Q: What does r2SCAN meta-GGA give for SiC3 [Cc, no. 9]?
A: The mean nearest-neighbour (NN) distance of silicon for a coordination number of 4 is 1.908 angstrom and the mean nearest-neighbour (NN) distance of carbon for a coordination number of 4 is 1.718 angstrom.

Task: estimate the GGA-PBE result for Zr3Si3N8 [C2, no. 5].
Answer: mean nearest-neighbour (NN) distance of silicon for a coordination number of 4 1.787 angstrom

Task: estimate the DFT-LDA result for Ge6Si3C [Cm, no. 8].
Answer: mean nearest-neighbour (NN) distance of silicon for a coordination number of 4 2.354 angstrom and mean nearest-neighbour (NN) distance of carbon for a coordination number of 4 2.078 angstrom

Task: estimate the GGA-PBE result for AlGaSiO5 [Pc, no. 7].
Answer: mean nearest-neighbour (NN) distance of silicon for a coordination number of 4 1.651 angstrom

Q: What does GGA-PBEsol give for SiC3O8 [C2]?
A: The mean nearest-neighbour (NN) distance of silicon for a coordination number of 4 is 1.631 angstrom and the mean nearest-neighbour (NN) distance of carbon for a coordination number of 4 is 1.397 angstrom.

Task: estimate the GGA-PBEsol result for GeSiN2O [P2_1, no. 4].
Answer: mean nearest-neighbour (NN) distance of silicon for a coordination number of 4 1.708 angstrom

Q: What does GGA-PBEsol give for ordered Si1.5Ge1.5N4 [Pm, no. 6]?
A: The mean nearest-neighbour (NN) distance of silicon for a coordination number of 4 is 1.750 angstrom and the mean nearest-neighbour (NN) distance of germanium for a coordination number of 4 is 1.830 angstrom.

Q: What does r2SCAN meta-GGA give for TiSi2O6 [C2]?
A: The mean nearest-neighbour (NN) distance of silicon for a coordination number of 4 is 1.620 angstrom.

Task: estimate the DFT-LDA result for ordered ZnSi0.75Ge0.25N2 [P1, no. 1].
Answer: mean nearest-neighbour (NN) distance of silicon for a coordination number of 4 1.746 angstrom

Task: estimate the r2SCAN meta-GGA result for ordered Sn0.75Si0.25S0.25Se1.75 [P1, no. 1].
Answer: mean nearest-neighbour (NN) distance of silicon for a coordination number of 4 2.282 angstrom

Task: estimate the GGA-PBEsol result for Si3GeO8 [C2].
Answer: mean nearest-neighbour (NN) distance of silicon for a coordination number of 4 1.623 angstrom and mean nearest-neighbour (NN) distance of germanium for a coordination number of 4 1.742 angstrom

Task: estimate the GGA-PBE result for Ge2SiN4 [Cc, no. 9].
Answer: mean nearest-neighbour (NN) distance of silicon for a coordination number of 4 1.769 angstrom